Computed values

At the r2SCAN+U level, MgVO2 (R-3m) shows a bulk modulus B of 175 GPa.
At the HSE06 level, wadeite-type K2HfSi3O9 shows a cell volume per atom of 14.2 Å³ per atom.